Computed values

When PrO(NO3) (#39) is calculated with r2SCAN+rVV10, the valence band DOS mass is 8.4 m0, the N_V (300 K) is 6.1e+20 cm⁻³ and the energy separation between the two highest valence bands is 0.11 eV.

We ran DFT (r2SCAN) on Zr10IrSb5 (I422) and found that its intensity reflection coefficient at 450 nm is 40 %, its intensity reflection coefficient at 550 nm is 45 %, its intensity reflection coefficient at 633 nm is 54 % and its intensity reflection coefficient at 650 nm is 55 %.